{"formula": "IrO2", "sg": "P42/mnm", "case": "+1.5% uniaxial strain along [001]", "xc": "DFT (PBEsol)", "resistivity times mean free path, ρλ (along c) [10⁻¹⁶ Ω m²]": 15.02, "energy relative to the unstrained cell [meV/atom]": 3.847, "uniaxial stress, positive in tension [GPa]": 7.881}
{"formula": "vanadium metal", "sg": "No. 229", "case": "-0.75% strain applied along the [111] axis", "xc": "r2SCAN+rVV10", "resistivity times mean free path, ρλ (along c) [10⁻¹⁶ Ω m²]": 3.532, "energy relative to the unstrained cell [meV/atom]": 0.173, "uniaxial stress, positive in tension [GPa]": -0.399}